First-principles data

Task: estimate the PBEsol result for a CuInP2S6-type monolayer of CuBiP2S6 in its polar form (the polar form is taken with its dipole pointing up, doped by two symmetric gates, carriers at 300 K, atoms held fixed, steps are vacuum above minus below, each extrapolated to the plane midway between the outermost atoms) (remark: not checked against measurements).
Answer: Δφ (10×10¹³ holes/cm²) 305.9 mV, Δφ (3×10¹³ holes/cm²) 289.1 mV, Δφ (1×10¹³ holes/cm²) 278.2 mV, electrostatic potential step Δφ in the undoped limit 273.2 mV, ΔV at n_e = 1×10¹³ cm⁻² 276.7 mV and ΔV at n_e = 3×10¹³ cm⁻² 282.6 mV